Crystal & Symmetry & Case & Method & Remark & Result \\
\hline
hexagonal LaAg₃Zn₂ & P6₃/mmc & - & r²SCAN & - & D(E) averaged from about 0.4 eV below to about 0.4 eV above EF 0.458 states/eV per atom \\
orthorhombic TaNb₂WS₈ & Imm2 & neutral Nb vacancy (V(Nb)), 24-site supercell & r2SCAN+D3(BJ) & - & D(E) averaged from about 0.4 eV below to about 0.4 eV above EF 0.453 states/eV per atom \\
hexagonal LuIr₃B₂ & P6/mmm & neutral B vacancy (V(B)), 36-site supercell & r²SCAN & - & average outward movement of the atoms coordinating the defect site 0.069 Å; maximum host-atom displacement 0.196 Å \\
NiAu₂Zn₃ & - & (101)-oriented film, thickness: approx. 9 Å, indexing: ordered cell, substitution: Pd for outermost Au & HSE & doubtful & D(E) averaged from about 0.2 eV below to about 0.2 eV above EF 0.261 states/eV per atom \\
tetragonal Ti₂Ru₃Ga & P4/mmm & neutral Ga vacancy (V(Ga)), 24-site supercell & GGA-PBEsol & - & D(E) averaged from about 0.4 eV below to about 0.4 eV above EF 0.638 states/eV per atom \\
Zn6SSe5 & Pmm2 & As substituting for Se (site 2 of 3), 1 in 10 & r²SCAN & - & energy of substitution 2.18 eV \\
triclinic RbGaBr₆ & P1 & - & GGA-PBEsol & - & lattice parameter a 6.374 Å; length of lattice vector b 6.749 Å; unit cell dimension c 7.365 Å \\
Ti3NbN4 & Pm-3m & - & r2SCAN+D3(BJ) & - & D(E) averaged from about 0.4 eV below to about 0.4 eV above EF 0.430 states/eV per atom \\
tetragonal GdCuOSe & P4/nmm & (100) surface, film thickness 5.8 Å & SevenNet-0 (machine-learned potential) & - & surface formation energy 0.82 J/m^2 \\
monoclinic Sb₂AsS₂ & C2/m & two-dimensional crystal, 3 monolayers & SCAN+rVV10 & - & ionisation energy 4.54 eV \\
hexagonal HfTaB₄ & P6/mmm & (112̄0) surface, film thickness 9.3 Å & GGA-PBEsol & - & D(E) averaged from about 0.2 eV below to about 0.2 eV above EF 0.167 states/eV per atom \\
tetragonal TiCo₃Al₂ & P4/mmm & (110) surface, film thickness 4.1 Å & LDA & - & net spin moment 0.02 μB/atom \\
trigonal Li₂RuBr₆ & P3̄1m & two-dimensional crystal, 1L nanosheet & r2SCAN+D3(BJ) & doubtful: the run may have ended in a false, metastable or unconverged electronic or spin state & D(E) averaged from about 0.2 eV below to about 0.2 eV above EF 0.496 states/eV per atom \\
tetragonal NaHgPS₄ & I4̄ & (100) surface, film thickness 6.3 Å & GGA-PBEsol & - & ionisation energy 5.71 eV \\
orthorhombic ordered Cd₀.₂Hg₀.₆Zn₀.₂Se & Imm2 & substitutional As on the Se site (As(Se)) (site 4 of 5), 1 of 15 replaced & HSE & - & computed widest band gap in the vicinity of the Fermi level 0.376 eV; computed energy gap between occupied and unoccupied states 0.000 eV \\
monoclinic Zr₂Mo₃Ge₄ & P2₁/c & (010) surface, film thickness 10.2 Å & vdW-DF2 & - & D(E) averaged from about 0.2 eV below to about 0.2 eV above EF 0.684 states/eV per atom \\
HfTeSe₄ & - & substitutional Cl on the Se site (Cl(Se)) (next to 2 Hf and 1 Te) in a sheet, 1 of 24 replaced & r²SCAN & - & computed widest band gap in the vicinity of the Fermi level 1.187 eV; computed energy gap between occupied and unoccupied states 0.000 eV \\
tetragonal BeSnSb₂ & I4̄2d & (110) surface, film thickness 19.2 Å & r2SCAN+D3(BJ) & - & ionisation energy 4.68 eV \\
Al2SnIBr5 & P1 & - & SOGGA11 & doubtful: it includes the strain energy of another functional's geometry & E_mix (ref. Al₂SnI₆ and Al₂SnBr₆, both R3) 8.094 meV atom⁻¹ \\
CdZn2S3 & P31m & - & DD-PBE0 & - & computed widest band gap in the vicinity of the Fermi level 3.097 eV; computed energy gap between occupied and unoccupied states 3.097 eV \\
cubic Cs₂MnCl₆ & Fm3̄m & (110) surface, film thickness 14.3 Å & r²SCAN & - & surface formation energy 0.13 J/m^2 \\
ZrS₂ & - & substitutional As on the S site (As(S)) in a sheet, 1 of 24 replaced & r²SCAN & - & work function φ 6.55 eV \\
orthorhombic W₂IrRh₅ & Amm2 & - & RPA@r2SCAN & - & formation energy from the elements -0.31 eV/atom \\
tetragonal Ca₂Cu₃NiAs₄ & P4̄m2 & - & HSE & - & D(E) averaged from about 0.4 eV below to about 0.4 eV above EF 0.293 states/eV per atom \\
SrAu3Zn2 & P6/mmm & - & PET-OMAD-S (machine-learned potential) & - & formation energy from the elements -0.46 eV/atom \\
monoclinic ordered Hf₀.₅Zr₁.₅Co₂Zn & C2 & - & PET-OMat-S (machine-learned potential) & - & atomic volume 15.8 Å³ per atom \\
rhombohedral Au & R3̄m & - & r2SCAN+SOC & - & D(E) averaged from about 0.2 eV below to about 0.2 eV above EF 0.292 states/eV per atom; mean Fermi velocity ⟨vF⟩ 12.84 10⁵ m/s \\
tetragonal LaRu₂GeSi & I4mm & neutral Ge-on-Si antisite (Ge(Si)), 25-site supercell & GGA-PBEsol & - & D(E) averaged from about 0.4 eV below to about 0.4 eV above EF 0.507 states/eV per atom \\
monoclinic InGaAlP₃ & Pm & neutral In-on-Al antisite (In(Al)) (site 2 of 2), 24-site supercell & r2SCAN+SOC & - & computed widest band gap in the vicinity of the Fermi level 1.735 eV; computed energy gap between occupied and unoccupied states 1.735 eV \\
tetragonal Mg₂Sc₂Au₂AgZn & P4̄m2 & neutral Sc vacancy (V(Sc)), 32-site supercell & HSE & - & D(E) averaged from about 0.4 eV below to about 0.4 eV above EF 0.446 states/eV per atom \\
orthorhombic BaCuAuP₄ & Fdd2 & - & GGA-PBEsol & doubtful: the gap is so narrow that the bands may be inverted & hole eff. mass (directional harmonic avg.) 0.297 m_0 \\
Ti2Ta5 & I4/mmm & (100) surface, 8.2 Å film & BEEF-vdW & - & D(E) averaged from about 0.2 eV below to about 0.2 eV above EF 1.226 states/eV per atom \\